compound, symmetry, functional, result
monoclinic Ba2B2O5, P21/c, r²SCAN, barium 5p occupation number per atom 5.9; mean energy of the filled barium 5p states measured from the valence band edge -10.44 eV; boron 2p occupation number per atom 1.1; mean energy of the filled boron 2p states measured from the valence band edge -4.09 eV; oxygen 2p occupation number per atom 5.1; mean energy of the filled oxygen 2p states measured from the valence band edge -2.30 eV
Y5Cu2Zn, I4/mcm, r²SCAN, yttrium 4d occupation number per atom 2.2; occupied Y 4d band center relative to the Fermi level -1.42 eV; copper 3d occupation number per atom 9.7; occupied Cu 3d band center relative to the Fermi level -3.38 eV; zinc 3d occupation number per atom 9.9; occupied Zn 3d band center relative to the Fermi level -6.98 eV
orthorhombic Li3AuS2, Ibam, r²SCAN, gold 5d occupation number per atom 9.6; mean energy of the filled gold 5d states measured from the valence band edge -3.37 eV; sulfur 3p occupation number per atom 5.2; mean energy of the filled sulfur 3p states measured from the valence band edge -2.39 eV
orthorhombic BaPtGe2, Cmcm, r²SCAN, barium 5p occupation number per atom 6.0; occupied Ba 5p band center relative to the Fermi level -13.21 eV; platinum 5d occupation number per atom 9.0; occupied Pt 5d band center relative to the Fermi level -3.57 eV; germanium 4s occupation number per atom 1.6; occupied Ge 4s band center relative to the Fermi level -8.37 eV
tetragonal NbCuIn, I4mm, r²SCAN, niobium 4d occupation number per atom 4.4; occupied Nb 4d band center relative to the Fermi level -2.15 eV; copper 3d occupation number per atom 9.7; occupied Cu 3d band center relative to the Fermi level -3.62 eV; indium 5s occupation number per atom 1.0; occupied In 5s band center relative to the Fermi level -6.76 eV
monoclinic CaSb2, P21/m, r²SCAN+rVV10, antimony 5s occupation number per atom 1.8; occupied Sb 5s band center relative to the Fermi level -9.49 eV; antimony 5p occupation number per atom 3.8; occupied Sb 5p band center relative to the Fermi level -2.96 eV
tetragonal Ba2Zn4Ga3Sn, P-4m2, r²SCAN, gallium 4p occupation number per atom 3.1; occupied Ga 4p band center relative to the Fermi level -2.14 eV; tin 5s occupation number per atom 1.6; occupied Sn 5s band center relative to the Fermi level -7.23 eV; tin 5p occupation number per atom 3.4; occupied Sn 5p band center relative to the Fermi level -2.74 eV
Bi16Te3, R-3m, r²SCAN+rVV10, tellurium 5p occupation number per atom 4.3; occupied Te 5p band center relative to the Fermi level -3.15 eV
Rb2CePd3F12, R-3m, r²SCAN, palladium 4d occupation number per atom 8.4; mean energy of the filled palladium 4d states measured from the valence band edge -1.64 eV; fluorine 2p occupation number per atom 5.5; mean energy of the filled fluorine 2p states measured from the valence band edge -3.79 eV
rhombohedral Rb3Pd2O6, R-3, r²SCAN, rubidium 4p occupation number per atom 5.9; occupied Rb 4p band center relative to the Fermi level -9.91 eV; palladium 4d occupation number per atom 7.8; occupied Pd 4d band center relative to the Fermi level -4.03 eV; oxygen 2p occupation number per atom 4.9; occupied O 2p band center relative to the Fermi level -2.45 eV
tetragonal Sr2MgAu3Al4, P-4m2, r²SCAN, gold 5d occupation number per atom 9.6; occupied Au 5d band center relative to the Fermi level -5.28 eV; aluminum 3p occupation number per atom 2.7; occupied Al 3p band center relative to the Fermi level -2.53 eV
ZrTi4Ru5, P4/mmm, r²SCAN, zirconium 4d occupation number per atom 3.0; occupied Zr 4d band center relative to the Fermi level -3.04 eV; titanium 3d occupation number per atom 2.7; occupied Ti 3d band center relative to the Fermi level -2.73 eV; ruthenium 4d occupation number per atom 7.4; occupied Ru 4d band center relative to the Fermi level -2.98 eV
MnCo, Cm, r²SCAN, manganese 3d occupation number per atom 5.7; occupied Mn 3d band center relative to the Fermi level -2.85 eV; cobalt 3d occupation number per atom 7.8; occupied Co 3d band center relative to the Fermi level -2.53 eV
orthorhombic ErNi5Si3, Pnma, r²SCAN, erbium 5d occupation number per atom 2.4; occupied Er 5d band center relative to the Fermi level -3.26 eV; nickel 3d occupation number per atom 8.9; occupied Ni 3d band center relative to the Fermi level -2.42 eV; silicon 3p occupation number per atom 3.1; occupied Si 3p band center relative to the Fermi level -4.22 eV
alpha-BaHf(PO4)2, -, r²SCAN, oxygen 2p occupation number per atom 5.1; mean energy of the filled oxygen 2p states measured from the valence band edge -2.50 eV
monoclinic Sn4SbTe2Se, P2/m, r²SCAN+rVV10, tin 5s occupation number per atom 1.8; occupied Sn 5s band center relative to the Fermi level -6.34 eV; tin 5p occupation number per atom 2.0; antimony 5s occupation number per atom 1.6; occupied Sb 5s band center relative to the Fermi level -9.26 eV; antimony 5p occupation number per atom 3.5
cubic MnRuRhZn, F-43m, r²SCAN, zinc 3d occupation number per atom 9.9; occupied Zn 3d band center relative to the Fermi level -6.87 eV
Zr3MnCo7Ir, R3m, r²SCAN, iridium 5d occupation number per atom 8.0; occupied Ir 5d band center relative to the Fermi level -3.51 eV
RbGdP4O12, P21/c, r²SCAN, rubidium 4p occupation number per atom 6.0; mean energy of the filled rubidium 4p states measured from the valence band edge -8.07 eV; gadolinium 5d occupation number per atom 1.1; mean energy of the filled gadolinium 5d states measured from the valence band edge -3.38 eV; gadolinium 4f occupation number per atom 7.0; mean energy of the filled gadolinium 4f states measured from the valence band edge -1.77 eV
triclinic HgC2NH2I2, P-1, r²SCAN+rVV10, hydrogen 1s occupation number per atom 0.7; mean energy of the filled hydrogen 1s states measured from the valence band edge -6.41 eV; iodine 5p occupation number per atom 5.5; mean energy of the filled iodine 5p states measured from the valence band edge -1.10 eV
K2CrSnBr6, P21/c, r²SCAN+U+rVV10, tin 5p occupation number per atom 1.5; bromine 4p occupation number per atom 5.5; mean energy of the filled bromine 4p states measured from the valence band edge -3.39 eV
cubic Rb2LiFeF6, Fm-3m, r²SCAN+U, rubidium 4p occupation number per atom 6.0; mean energy of the filled rubidium 4p states measured from the valence band edge -7.03 eV; iron 3d occupation number per atom 5.5; mean energy of the filled iron 3d states measured from the valence band edge -5.01 eV; fluorine 2p occupation number per atom 5.8; mean energy of the filled fluorine 2p states measured from the valence band edge -1.83 eV
Zn2TaMoO6, P21/m, r²SCAN+U, zinc 3d occupation number per atom 9.9; mean energy of the filled zinc 3d states measured from the valence band edge -5.89 eV; tantalum 5d occupation number per atom 2.4; mean energy of the filled tantalum 5d states measured from the valence band edge -5.33 eV; molybdenum 4d occupation number per atom 4.1; mean energy of the filled molybdenum 4d states measured from the valence band edge -2.56 eV
monoclinic Hf2Ti4In3, C2/m, r²SCAN, hafnium 5d occupation number per atom 3.1; occupied Hf 5d band center relative to the Fermi level -1.56 eV; titanium 3d occupation number per atom 2.9; occupied Ti 3d band center relative to the Fermi level -1.10 eV; indium 5s occupation number per atom 1.1; occupied In 5s band center relative to the Fermi level -6.09 eV